Task: estimate the rev-vdW-DF2 result for the band of the Si-O stretch of OH bonded to Si (mixed with the bend of OH bonded to Si; motion of the slab's own bonds; 7 modes per cell) at the reacting site before the step O-SiMe3* + BCl3 → O-BCl2* + SiMe3Cl (earlier: SiMe3(NMe2) binds at O-H and loses NMe2 as HNMe2) on α-cristobalite SiO2(101) surface with 4.9 single silanol groups per nm² (1.6 nm² surface cell).
Answer: mean length of the stretching bonds 1.645 Å